Task: estimate the r²SCAN+D4 result for Ga2Se2S3 (C2/m).
Answer: energy of formation -0.48 eV/atom

Q: What does PBEsol on HSE06 bands+SOC give for ScIn2N3 (P3m1)?
A: The hole mobility at 300 K (in the basal plane) is 50.98 cm²/(V s), the hole mobility at 300 K (along c) is 3.857 cm²/(V s), the hole mobility at 300 K (in the strained plane, on average) is 50.98 cm²/(V s) and the hole mobility at 300 K (normal to the strained plane) is 3.857 cm²/(V s).

Task: estimate the PET-OMat-S (machine-learned potential) result for hexagonal LiSrAs (P63/mmc).
Answer: bulk modulus 39 GPa

Task: estimate the PBEsol+DMFT result for tetragonal YNiSiN (P4/nmm).
Answer: largest lasting moment of a d shell in the paramagnet 0.060 μB, largest instantaneous moment of a d shell 0.978 μB and mass enhancement of the quasiparticles 1.130